First-principles data

Within HSE06 on r2SCAN geometries, an O atom (bonded to 3 In and 1 Ga; 2.94 Å from the defect) at an O vacancy holding one H (charge +1; as H on metal; the missing O was bonded to 2 In and 1 Zn; nearest metals Zn at 1.8 Å, In at 2.1 Å, In at 2.1 Å, Ga at 3.3 Å and Zn at 3.5 Å) in InGaZnO4 (amorphous, quench rate = 3 K/ps) (remark: such values missed their lab check; a learned potential made the glass) is found to have an oxygen-17 quadrupolar coupling C_Q of -2.21 MHz.